Simulation summary

r²SCAN+rVV10 gives CF3 adsorbed on hydroxylated α-Al2O3(0001), with 15.3 bridging OH per nm² (coverage 0.73 per nm², intact) a Q_Bader(adsorbate), net of -0.04 e, a vacuum level shift ΔE_vac due to adsorption of 0.33 eV and a modulus of the adsorbate's Hirshfeld-projected spin magnetic moment of 0.92 Bohr magnetons.
rev-vdW-DF2 gives Re grown pseudomorphically on Cu(100) (remark: the same calculation in r2SCAN+rVV10 missed its lab check on wetting; a stack has a lower form in a 2×2 cell) a per-atom energy of deposited monolayer 1 relative to the unstrained bulk metal (negative if the film wets the substrate) of 1.23 eV, a layer-resolved formation energy per atom, ML 2, relative to unstrained bulk metal of 0.78 eV, a layer-resolved formation energy per atom, ML 3, relative to unstrained bulk metal of 0.23 eV, an areal energy cost of depositing the first monolayer from the bulk metal (negative if favorable) of 3.03 J/m², an E_b per atom at 1 ML vs. free atoms (positive = bound) of 6.85 eV and an energy cost per atom of placing the first monolayer in the second layer, with the substrate's top layer above it of -0.38 eV.
B2GP-PLYP-D3(BJ)//ωB97X-D3(BJ) predicts that dissociative electron capture by gaseous NiHF to give NiF + H⁻ (remark: not checked against measurements) has a thermodynamic energy threshold E_thr at 0 K of 1.84 eV.
RPBE on r²SCAN geometries gives shear displacement of 1/2[1-10] across the (110) slip plane in zirconium mononitride (ZrN) (space group Fm-3m, #225) (under 2% tensile biaxial strain in the plane) (remark: not checked against measurements) an unstable SFE with out-of-plane relaxation only of 1119 mJ/m².
r²SCAN on r²SCAN+rVV10 geometries gives a free-standing (111) slab of polar orthorhombic (Pca21) Hf0.5Zr0.5O2 with 5 cation layers (polar axis c, Hf and Zr in alternate planes, 1×2 cell, with 1 × (OH⁻ added on the positive face and H⁺ added on the negative face) per 91 Å² cell) (remark: not checked against measurements; sensitive to the arrangement of H) a vacuum level difference between the polar faces (positive minus negative) of -0.71 eV.
HSE06-D3(BJ)//r²SCAN+rVV10 with a CCSD(T) cluster correction gives the reaction N-H* + SiH2Cl2 → N-SiHCl2* + H2 (first ligand exchange) on (0001)-oriented beta-Si3N4 with surface concentrations of 6.0 NH2/nm2 and 6.0 NH/nm2 (1.50 nm² cell) (remark: r2SCAN+rVV10 missed its lab check on barriers; other bonds change too) an E(TS) − E(adsorbed reactants) of 1.41 eV, an E(TS) − E(separated reactants) of 0.79 eV, a reverse activation energy relative to the adsorbed products of 1.97 eV and an overall ΔE‡ including the desorption step (greatest rise from any state to any that follows it) of 1.41 eV.
ωB97X-D3(BJ) gives gaseous n-C4H10⁺ (doublet, cation of: butane) a shortest C–H bond of 1.099 Å, a largest carbon–hydrogen bond length of 1.117 Å, a minimum bond length d_min(C–C) of 1.474 Å and a maximum carbon-carbon bond distance of 1.897 Å.
r²SCAN gives Ge substituting for Zr in monoclinic zirconium oxide (charge 0, atom: Zr with 7 O at 2.04 to 2.29 Å, 3.8 Å from the defect) a ground-state partial charge on zirconium from Bader analysis of 2.67 e and a defect-induced change in the Bader charge on zirconium of 0.00 e.
HSE06 on r²SCAN geometries predicts that an O atom (bonded to 1 In, 1 Ga and 2 Zn; 2.81 Å from the defect) at an O vacancy holding one H (charge +1; as H on metal; the missing O was bonded to 1 In, 2 Ga and 1 Zn; nearest metals Ga at 2.0 Å, Ga at 2.0 Å, Zn at 2.1 Å, In at 2.4 Å and Zn at 3.7 Å) in low-density a-InGaZnO4 (ρ = 5.24 g/cm³) (remark: such values missed their lab check; a learned potential made the glass; the structure isn't a minimum in HSE06) has a ¹⁷O NMR quadrupolar coupling parameter C_Q of -3.37 MHz.
HSE06 on r²SCAN geometries predicts that a Zn atom (neighbours O at 1.91, 2.00, 2.06, 2.16 and 2.34 Å; nearest metal Ga at 2.81 Å; 6.13 Å from the defect) at an O vacancy holding one H (charge 0; as H on metal; the missing O was bonded to 3 Ga; nearest metals Ga at 1.8 Å, Ga at 1.9 Å, Ga at 2.3 Å, Ga at 2.9 Å and Ga at 3.3 Å) in a-Ga-Zn-O (cation ratio Ga:Zn = 5:1) (remark: not checked against measurements; a learned potential made the glass; the isotropic part lacks core polarization; this form is never the stable one in HSE06) has an isotropic ⁶⁷Zn hyperfine coupling constant of 30.8 MHz, a ⁶⁷Zn HFC tensor principal value of least magnitude of 29.6 MHz, an intermediate-magnitude principal value of the ⁶⁷Zn hyperfine tensor of 30.2 MHz and a ⁶⁷Zn hyperfine coupling A_zz (largest-magnitude principal value) of 32.6 MHz.
harmonic transition-state theory on r²SCAN+rVV10//rev-vdW-DF2 predicts that δ-Ni2Si(100) (axes b < a < c), Ni-terminated: cyclo[C(CH2CH3)(SiH3)CHCHCHCH]* → cyclo[C(CH2CH3)(SiH2)CHCHCHCH]* + H* (remark: the same calculation in rev-vdW-DF2 missed its lab check on barriers; it probably has a faster way to split) has a log10 k_f(200 °C) in s⁻¹ of 13.0, a log10 k_f(300 °C) in s⁻¹ of 13.1, a log10 k_f(400 °C) in s⁻¹ of 13.1, a log10 k_b (s⁻¹ per site, unit coverages) at 300 °C of 10.7 and a reactive sticking coefficient at 300 °C (log10) of 0.0.
r²SCAN predicts that a Si dangling bond bonded to two O atoms and one Si atom near the interface between SiO2 and Si(110) (1.4 Å into the amorphous SiO2 from interface 1, total charge 0, reaction: Si• + H2O → Si-OH + H) (remark: one path at one site in one model; the released atom ends up bonded, not free; an end point may not be fully relaxed; the path dips below its start; not checked against measurements) has a ΔE = E_final − E_initial of -0.62 eV.
r²SCAN predicts that Co2Si2Y (space group I4/mmm, #139) (remark: not checked against measurements) has a (ħω_p,a)² of 12.0 eV² and a c-axis Drude plasma energy squared of 26.3 eV².
r²SCAN+rVV10//rev-vdW-DF2 predicts that Ti2P (space group P-62m) (remark: not checked against measurements) has a heat of formation at 298 K from solid titanium and black phosphorus, with harmonic phonons of -1.186 eV per atom.
ωB97M-V//ωB97X-D3(BJ) predicts that gaseous ZrF(OH)⁻ (anion of: fluoro(hydroxo)zirconium) has a spin multiplicity of the ground state of 2.
r²SCAN molecular dynamics gives one impact of a neutral 5 eV H atom on pristine molybdenum (110) surface (incident along the normal, aimed at a point 0.1 Å from the highest Mo atom, on a line that passes 0.10 Å from Mo at the top and 1.47 Å from Mo 2.1 Å below the top, slab at 0 K, depths below the host's highest atom, negative above it) (remark: one trajectory, not a mean; leaves out the loss to the electrons, which may be larger) an E_k(slab) after 10.5 fs of 0.21 eV and an E_k(slab) after 56 fs of 0.05 eV.
LAK on r²SCAN geometries gives heavily doped Ge (Fd-3m) with Sb substituting for 0.781% of the host atoms (3.4×10²⁰ cm⁻³) (periodic array of neutral dopants, at the undoped r2SCAN lattice, no spin-orbit coupling, conduction band edge taken at L) (remark: not checked against measurements) a Γ-valley energy relative to the conduction band minimum in the undoped host of 0.032 eV, a doping-induced change in the conduction valley offset E_Γ − E_c of 0.009 eV, an undoped-host conduction valley offset from the CBM at 0.81 along Γ→X of 0.300 eV and a (E_Δ − E_c)_doped − (E_Δ − E_c)_undoped for the conduction valley at k = 0.81 ΓX of -0.007 eV.
PBEsol ΔSCF on r²SCAN+rVV10 geometries gives a Hf atom (in C6H16HfN2; bonded to 2 N, and to 2 O of the surface) of the adsorbed product of the step O-H* + O-Hf(NEtMe)3* → (O)2Hf(NEtMe)2* + HNEtMe (earlier: Hf(NEtMe)4 binds at O-H and loses NEtMe as HNEtMe) on OH-terminated α-cristobalite SiO2(101) bearing 4.9 single Si–OH groups per square nanometer (coverage 0.61 per nm²) (remark: its lab check passed, but had no case like this; its calibration, in a metal, may not carry over; the product may have lower forms; less sure for a transition metal in a compound) a Hf 4f7/2 binding energy (referenced to the vacuum level of the adsorbate-free surface, calibrated to one measured line) of 21.46 eV.
HISS gives interstitial H in amorphous In-Ga oxide (In:Ga = 1:1) (mean over sites) (remark: a learned potential made the glass; not checked against measurements; only 9 of 32 sites gave a value; in r2SCAN it would probably ionise first at some sites; a larger cell would probably lower r2SCAN's barrier at some sites) a lowest single-hop barrier from metal-bound H to hydroxyl, charge state -1 of 1.36 eV.
HSE06 on r²SCAN+rVV10 geometries predicts that a substrate-free HfO2 film 8 cation layers thick, cut parallel to the (110) plane of the tetragonal P42/nmc crystal (indexed on a 3.6 × 3.6 × 5.2 Å cell, bare) (remark: not checked against measurements; it may have no barrier to the lower form; only metastable; the k-mesh can miss a band edge) has an energy from the valence band maximum to the vacuum level (average of both surfaces) of 8.25 eV, an electron affinity χ (two-surface average) of 2.99 eV and a computed band gap (counting any surface states) of 5.3 eV.
PBE0-D3(BJ) predicts that the gas-phase reaction SbMe3 + HF → SbMe2F + CH4 (remark: not checked against measurements) has a ΔH(298 K) of reaction of -76.8 kJ/mol and a reaction entropy at a temperature of 298 K and a pressure of 1 bar of 7 J/(mol K).
RPBE//rev-vdW-DF2 gives RuCl2(CO)3(a) + AlH2(a) → RuCl(CO)3(a) + AlH2Cl(a) on a Ru(0001) surface (remark: the barrier may be too low, as DFT didn't follow the whole path) a transition-state energy relative to the separately adsorbed reactants of 0.21 eV.
PBE0-D3(BJ) gives the gas-phase reaction Ru(tfac)3 → Ru(tfac)2 + tfac (tfac: trifluoroacetylacetonato) a shortest Ru-O distance to the leaving group in the reactant geometry of 1.991 Å, a longest Ru-O contact to the leaving ligand before dissociation, in the reactant of 2.013 Å, a cumulative Wiberg-Mayer bond order of the leaving ligand to the remaining fragment of 0.89, a total Bader charge of the departing ligand in the reactant complex of -0.58 e and an electronic dissociation energy to frozen fragments of 490 kJ/mol.
a collision-limit estimate on PBE0-D3(BJ) predicts that the gas-phase reaction SbCl2(NiPr2) → SbCl2 + NiPr2 (remark: not checked against measurements) has a log10 of an upper bound on the high-pressure rate constant in s⁻¹ at 200 °C of -4.5, a log10 of an upper bound on the high-pressure rate constant in s⁻¹ at 300 °C of -0.2 and a log10 of an upper bound on the high-pressure rate constant in s⁻¹ at 400 °C of 2.8.